DFT results

* BSi2As in I-42d, (110) surface, 9.0 Å film: r2SCAN meta-GGA vacuum work function 4.65 eV
* niobium diarsenide (NbAs$_2$) in C2/m, (1 1 0) face, 9.3 Å film: rev-vdW-DF2 vacuum work function 5.15 eV
* AuAg$_8$ in I4/mmm, (1 1 0) face, 12.2 Å film: r²SCAN+SOC vacuum work function 4.23 eV
* RhCu$_5$Al$_6$ in Cmmm, (0 1 0) face, 18.9 Å film: GGA-PBEsol vacuum work function 4.70 eV
* Mg$_4$Bi$_2$N in I4/mmm, (1 0 0) face, 10.9 Å film: GGA-PBEsol vacuum work function 4.11 eV
* CaMg$_5$Sn$_6$, thin film exposing the (010) face, about 14 Å thick ({110} on the underlying tetragonal axes), with Ag for the outermost Mg: GGA-PBEsol (remark: doubtful) vacuum work function 4.33 eV
* IrCu3 in P63/mmc, (10-10) surface, 9.0 Å film: r²SCAN+D3(BJ) vacuum work function 4.90 eV
* Sr$_4$Mg$_5$La in P4/mmm, (1 1 0) face, 5.7 Å film: GGA-PBEsol vacuum work function 2.85 eV
* Ag$_3$Cu$_2$Al$_3$ in R3m, (11-20) face, 7.1 Å film: GGA-PBEsol vacuum work function 4.22 eV
* RuRh$_2$Pt in P4mm, (1 1 0) face, 7.6 Å film: TM vacuum work function 5.25 eV
* CaPtGa$_2$ in Cmcm, (0 0 1) face, 3.5 Å film: BEEF-vdW vacuum work function 3.77 eV
* Zr$_3$AlN, thin film exposing the (110) face, about 10 Å thick: DFT-LDA vacuum work function 2.83 eV
* La$_4$InTe$_3$ in I4/mmm, (1 0 0) face, 6.4 Å film: GGA-PBEsol vacuum work function 3.33 eV
* Hf$_2$ZrC$_2$N in P-3m1, (11-20) face, 4.9 Å film: r2SCAN meta-GGA vacuum work function 3.40 eV
* SrPdAuSn$_2$ in P4/nmm, (1 0 0) face, 7.0 Å film: GGA-PBEsol vacuum work function 3.85 eV
* NbMoPt$_4$ in Pmmm, (1 1 0) face, 4.5 Å film: WC vacuum work function 4.76 eV
* ordered Zr$_{0.25}$Ti$_{0.75}$Te$_2$, atomically thin sheet: GGA-PBEsol vacuum work function 4.85 eV
* Hf$_2$PtAu in P2$_1$/m, (0 0 1) face, 12.6 Å film: DFT-LDA vacuum work function 2.99 eV
* MgPt$_3$ in Pm-3m, (1 1 1) face, 9.0 Å film: GGA-PBEsol vacuum work function 4.92 eV
* TiCoGeSi in Pmn2$_1$, (1 0 0) face, 3.8 Å film: r²SCAN+rVV10 vacuum work function 4.71 eV
* La$_3$Cu$_2$Zn$_7$ in C2/m, (1 0 0) face, 8.8 Å film: HSE12s vacuum work function 3.09 eV
* Ag$_2$CuAl$_4$ in Imm2, (0 1 0) face, 9.6 Å film: DFT-LDA vacuum work function 4.32 eV
* Sc$_5$IrZn$_4$ in P4/mmm, (1 0 1) face, 12.8 Å film: r2SCAN meta-GGA vacuum work function 3.49 eV
* NbRh$_2$Zn in I4/mmm, (1 0 0) face, 6.1 Å film: r2SCAN meta-GGA vacuum work function 4.49 eV